First-principles data

In2TiO5 in Pnma | DD-r2SCANH with spin-orbit coupling | lowest direct band-to-band transition energy minus band gap in DD-r2SCANH 0.02 eV
Hg7Cd8RuSe8S8 in P1 | r2SCAN+rVV10 | ΔEf -0.43 eV per atom
YAl3N4 in Cm, Be on Al's site | derived from HSE06, and from the study of a defect (r2SCAN, against HSE06's band edges) | energy distance of the dopant acceptor level from the valence or conduction band edge, whichever is closer 1.18 eV
normal spinel Mg2SnO4 in Fd-3m | r2SCAN+U | calculated minimum direct band gap 2.73 eV
PtSc7Hf16N16 in Fmmm, NSP calculation | r2SCAN | ΔEf -1.49 eV per atom
Bi8CuIn3Nb4O28 in P1, (01-1) surface | r2SCAN | surface formation energy 0.72 J m⁻²
YTi2O5 in Pmn2_1 | r2SCAN+U | ΔEf -3.44 eV per atom
Dy2Cd7 in P-3m1 | r2SCAN | K0 64 GPa